Task: estimate the HSE06 hybrid DFT result for Ge2O6SnZr (space group Pm, monoclinic).
Answer: atomic volume 14.0 A^3/atom

Task: estimate the DFT (PBEsol) result for AuCoSn (space group I4/mmm, tetragonal) (P = 12 GPa).
Answer: DOS near E_F (about ±0.2 eV) 0.766 states/eV per atom

Task: estimate the DFT (PBEsol) result for AlLaO6ScY (space group R3, rhombohedral) (uniaxial [11-20] strain of -0.5%).
Answer: strain-induced change in total energy 0.240 meV/atom and σ (uniaxial, tension positive) -1.121 GPa

Q: What does r2SCAN meta-GGA give for AgIn2Ni (space group P3m1, trigonal) (P = 4 GPa)?
A: The cell length a is 3.125 angstrom, the unit cell dimension c is 8.632 angstrom, the calculated density is 9.013 g/cm3, the mean NN distance is 2.664 angstrom, the shortest Ni–X distance (X in the first shell) is 2.560 angstrom and the longest Ni–X distance (X = first-shell neighbor) is 2.618 angstrom.

Q: What does r2SCAN meta-GGA give for BaCa3S4 (space group Cmmm)?
A: The formation enthalpy is -2.39 eV/atom.

Task: estimate the GW (G0W0@r2SCAN) result for ordered GeSe0.75Te0.25 (space group Pm, monoclinic) (uniaxial [010] strain of +0.8%).
Answer: computed band gap E_g 1.03 eV

Task: estimate the MACE-MPA-0 (machine-learned potential) result for AlB4Mn2Mo (space group Pmmm, orthorhombic) (remark: without LO-TO splitting).
Answer: ω_max(Γ) 829 1/cm

Q: What does r2SCAN meta-GGA give for MnFeHfGe2 (space group I-4m2) (remark: doubtful)?
A: The Voigt–Reuss–Hill shear modulus is 56.98 GPa, the Hill-averaged Young's modulus is 149.3 GPa, the elastic stiffness c11 is 172.9 GPa, the elastic stiffness c12 is 134.1 GPa, the elastic stiffness c13 is 87.27 GPa and the elastic stiffness c33 is 216.3 GPa.

Task: estimate the r2SCAN meta-GGA result for MgPt4Sn2Sr (space group R-3m, rhombohedral) (uniaxial [0001] strain of +1.5%).
Answer: mean lateral strain ε_lat -0.267 %

Q: What does HSE06 hybrid DFT give for Al2SSe2 (space group Cc, monoclinic) (uniaxial [001] strain of -1%)?
A: The longest Al–X distance (X = first-shell neighbor) is 2.435 angstrom and the mean lateral strain ε_lat is 0.236 %.

Task: estimate the DFT-LDA result for CoNi7 (space group Fm-3m, cubic) (under biaxial strain of -1.5% in the (001) plane).
Answer: net magnetic moment μ 0.73 μB per atom

Q: What does HSE06 hybrid DFT give for CaFO (space group C2/m, monoclinic) (under biaxial strain of +1.2% in the (001) plane) (remark: doubtful)?
A: The directionally averaged hole effective mass (harmonic mean) is 6.695 mₑ.

Task: estimate the DFT (PBEsol) result for magnesium tin nitride (space group R-3m, rhombohedral).
Answer: directionally averaged hole effective mass (harmonic mean) 0.953 mₑ, Voigt–Reuss–Hill shear modulus 123.1 GPa, Hill-averaged Young's modulus 296.9 GPa, elastic stiffness c11 385.6 GPa and elastic stiffness c12 92.46 GPa

Task: estimate the DFT (PBEsol) result for Au2In2Sn (space group P3m1, trigonal).
Answer: formation enthalpy -0.06 eV/atom

Task: estimate the r2SCAN meta-GGA result for LaY5Bi6 (space group C2/m).
Answer: cell length a 7.815 angstrom, cell length b 13.54 angstrom, unit cell dimension c 7.819 angstrom, calculated density 7.824 g/cm3, mean NN distance 3.159 angstrom and conventional unit cell angle β 109.5 deg

Task: estimate the mBEEF result for copper silicofluoride (space group P-31c, trigonal).
Answer: net magnetic moment μ 0.12 μB per atom

Q: What does r2SCAN meta-GGA give for CoRu3Sc2 (space group R-3m, rhombohedral)?
A: The DOS near E_F (about ±0.2 eV) is 0.713 states/eV per atom, the spin polarization P close to the Fermi level is -24.64 %, the Voigt–Reuss–Hill shear modulus is 52.20 GPa, the Hill-averaged Young's modulus is 143.0 GPa, the elastic stiffness c11 is 268.5 GPa and the elastic stiffness c12 is 185.9 GPa.

Q: What does HSE06+BSE give for CNRb (space group R3m, rhombohedral) (at the lattice parameters of KCN)?
A: The electron–hole binding energy of the lowest direct excitonic state is 2.564 eV, the first bright exciton energy E_X is 4.796 eV and the n_BSE(589 nm) is 1.683.

Task: estimate the HSE03 result for Zr2MnSi2 (space group C2/m).
Answer: computed band gap E_g 0.00 eV

Q: What does PET-OMAD-S (machine-learned potential) give for AlAu2Mg (space group Fm-3m, cubic)?
A: The atomic volume is 16.5 A^3/atom.

Q: What does WC give for GeHgLi2S2Se2 (space group Fmm2, orthorhombic) (under biaxial strain of -2% in the (001) plane) (remark: doubtful)?
A: The directionally averaged hole effective mass (harmonic mean) is 0.942 mₑ.

Task: estimate the HSE06 hybrid DFT result for Ba2LaO6Ru (space group R-3, rhombohedral) (uniaxial [0001] strain of +3%).
Answer: mean lateral strain ε_lat -1.035 %

Q: What does vdW-DF-cx give for PtS8Zr3 (space group P-3m1, trigonal) (remark: doubtful: it includes the strain energy of another functional's geometry)?
A: The formation enthalpy is -1.56 eV/atom.

Q: What does r2SCAN meta-GGA give for Ni7PdAl4 (space group Pm)?
A: The calculated density is 7.425 g/cm3, the mean NN distance is 2.407 angstrom, the cell length a is 5.018 angstrom, the cell length b is 3.772 angstrom, the unit cell dimension c is 7.388 angstrom and the conventional unit cell angle β is 90.50 deg.